First-principles data

When CsHgAsO4 [P-1] is calculated with r²SCAN shifted to the HSE06 gap, the long-wavelength limit of the optical refractive index n_∞ is 1.76, the high-frequency dielectric constant is 3.10, the n at 589 nm is 1.79, the static electronic birefringence is 0.119, the birefringence Δn at 589 nm is 0.130 and the Abbe value is 32. When thallium aluminum sulfide (Tl3Al13S21) [Cm, no. 8] is calculated with r2SCAN, the NN Al–S separation is 2.18 Å and the NN Tl–S separation is 3.06 Å. When TiBO3 [C2/c, no. 15] is calculated with r²SCAN+U shifted to the HSE06 gap, the n(589 nm) at 8° from c is 1.95, the index of refraction at 589 nm approximately perpendicular to the bc-plane is 2.00 and the refractive index n_b at 589 nm is 2.03. We ran r2SCAN on intermetallic LaGaSn [Cc, no. 9] and found that its real part of the dielectric function at 633 nm is 7.6 and its imaginary relative permittivity (2nk) at 633 nm is 21. We ran r²SCAN+U on cobalt manganese chromium oxide (Co2Mn3Cr3O16) [Cm, no. 8] and found that its net magnetic moment μ is 0.54 μB per atom. When SrAg2GeSe2S2 [C2] is calculated with r2SCAN, the magnitude of C_Q(Ge) is 9.20 MHz, the max. NQR freq. (Ge) is 1.53 MHz, the EFG tensor eigenvalue V_zz for Se is 28.4 ×10²¹ V/m², the EFG asymmetry parameter η at the Se site is 0.57, the EFG tensor eigenvalue V_zz for S is 12.7 ×10²¹ V/m² and the EFG asymmetry parameter η at the S site is 0.55. When the 99Ru Mössbauer spectrum of zirconium iron ruthenium carbide (ZrFeRu2C) [P4/mmm, no. 123] is calculated with r2SCAN, the δ(Ru) relative to metallic Ru is -0.22 mm/s, the eQV_zz(Ru) is -0.43 mm/s, the EFG tensor eigenvalue V_zz for Ru is -5.56 ×10²¹ V/m² and the EFG asymmetry parameter η at the Ru site is 0.40. We ran r2SCAN on Li3Ra2TaN4 [C2/c] and found that its cell volume per atom is 16.2 Å^3/atom. We ran r²SCAN+rVV10 on barium bismuth aluminum selenide (BaBiAlSe4) [P21/m, no. 11] and found that its per-atom electron population of the occupied Ba(5p) states is 6.0, its mean energy of the filled barium 5p states measured from the valence band edge is -12.77 eV, its per-atom electron population of the occupied Bi(6s) states is 2.0, its mean energy of the filled bismuth 6s states measured from the valence band edge is -10.19 eV, its per-atom electron population of the occupied Bi(6p) states is 2.2 and its per-atom electron population of the occupied Al(3p) states is 1.8. When Ni2ZrSnO6 [R3] is calculated with r²SCAN+U, the single-crystal elastic constant C15 is -1.6 GPa. When scandium tantalum carbide (Sc2TaC2) [C2/c, no. 15] is calculated with r2SCAN, the single-crystal elastic constant C44 is 92.7 GPa, the single-crystal elastic constant C55 is 143 GPa, the single-crystal elastic constant C66 is 97.8 GPa, the single-crystal elastic constant C15 is -19.9 GPa, the single-crystal elastic constant C25 is 12.1 GPa and the single-crystal elastic constant C35 is -21.8 GPa. We ran r2SCAN on intermetallic HfTiCu [P4/mmm, no. 123] and found that its shear modulus is 58.7 GPa, its E-modulus is 153 GPa, its lateral contraction ratio ν is 0.30, its ρ_calc is 9.51 g/cm³, its bulk modulus is 129 GPa and its elastic anisotropy index Aᵁ is 0.48.